[r2SCAN] InGaZnO₄ (amorphous, quench rate = 3 K/ps), O atom (bonded to 2 In and 2 Zn; 3.41 Å from the defect) at interstitial H (charge +1; as a hydroxyl; nearest metals Zn at 2.4 Å, In at 2.6 Å, In at 2.7 Å, Zn at 2.9 Å and Zn at 3.0 Å) (remark: such values missed their lab check; a learned potential made the glass): ¹⁷O NMR quadrupolar coupling parameter C_Q = 1.90 MHz, asymmetry η_Q of the quadrupole coupling tensor = 0.58